Computed values

compound  symmetry  system  method  calculated direct gap Eg,dir [eV]
tetragonal In2PBi(110) surface  I-42d  8.9 Å thick film  HISS+SOC  1.153
Ba2Pt3  Cmce  (110) surface, 4.9 Å film  HSE  0.622
rhombohedral La2ZnPtO6  R-3  -  WC  1.815
YHSe2  P21/m  -  HSE06+D3  2.911